Calculated properties

Task: estimate the transition-state theory on ωB97M-V//PBE0-D3(BJ) result for the gas-phase reaction NiBr2 + H2 → NiHBr + HBr (remark: not checked against measurements; the saddle lies below the separated products; the program warned about an electronic state; oxidative addition wasn't searched).
Answer: decadic logarithm of the rate per molecule (s⁻¹) at T = 200 °C with 100 Pa of the co-reactant -7.0, decadic logarithm of the rate per molecule (s⁻¹) at T = 300 °C with 100 Pa of the co-reactant -4.6 and decadic logarithm of the rate per molecule (s⁻¹) at T = 400 °C with 100 Pa of the co-reactant -3.0

Task: estimate the transition-state theory on PBE0-D3(BJ) result for the gas-phase reaction Zr(NEtMe)4 + HF → ZrF(NEtMe)3 + HNEtMe (remark: not checked against measurements; the reactants first form a complex; the barrier from the reactants' complex may be much higher).
Answer: decadic logarithm of the rate per molecule (s⁻¹) at T = 300 °C with 100 Pa of the co-reactant 6.4 and decadic logarithm of the rate per molecule (s⁻¹) at T = 400 °C with 100 Pa of the co-reactant 5.7

Q: What does transition-state theory on ωB97M(2)//PBE0-D3(BJ) give for the gas-phase reaction Ir(acac)(CO)2 + H2 → IrH(CO)2 + Hacac (acac: acetylacetonato) (remark: not checked against measurements; the saddle lies below the separated products; oxidative addition wasn't searched)?
A: The decadic logarithm of the rate per molecule (s⁻¹) at T = 200 °C with 100 Pa of the co-reactant is -10.7, the decadic logarithm of the rate per molecule (s⁻¹) at T = 300 °C with 100 Pa of the co-reactant is -7.6 and the decadic logarithm of the rate per molecule (s⁻¹) at T = 400 °C with 100 Pa of the co-reactant is -5.8.